First-principles data

| Formula | Case | Functional | Remark | Result |
|---|---|---|---|---|
| fluorine-passivated Si(100)-2×1 surface with one fluorine atom on each dimer atom | etch step (*Si)2(*SiF)SiF + H2O(g) + H2O(g) → (*Si)2(*SiF)Si(OH) + HF(g) + H2O(g) (H2O replacing F, with a second H2O as the proton's relay), 1.18 nm² cell | RPBE//r2SCAN+rVV10 | not checked against measurements | total binding energy of the two coadsorbed reactants relative to the free molecules and surface (negative if bound) -0.12 eV; reaction energy from separated reactants to separated products 0.34 eV; energy of the adsorbed products relative to the separated reactants 0.12 eV; energy change on desorption of both gaseous product molecules 0.21 eV |
| α-cristobalite SiO2(101) with 4.9 single silanols per nm² | reaction O-GaEt2* + H2O + H2O → O-GaEt(OH)* + C2H6 + H2O (co-reactant's ligand exchange; following O-H* + GaEt3 → O-GaEt2* + C2H6; the grafted Ga is bonded to one O and one OH of the surface), 1.63 nm² cell | ωB97M-V//r2SCAN+rVV10 with a CCSD(T) cluster correction | not checked against measurements | adsorption energy of both molecules together, before reaction, negative if bound -1.40 eV; reaction energy from separated reactants to separated products -0.61 eV; reaction energy ΔE, separated reactants → adsorbed products (before desorption) -1.02 eV; energy change on desorption of both gaseous reaction products 0.41 eV |